When Ta on Hf's site next to Zr on Hf's site in HfO2 (Pca21) (charge 0, spin 1/2, about C1 symmetry, nucleus: Ta with 7 O at 2.02 to 2.26 Å, part of the defect and with the most spin) is calculated with PBEsol on HSE06 geometries (remark: the electron may be partly the host's own), the spin density integrated over the atom's Voronoi cell is 0.580 electrons.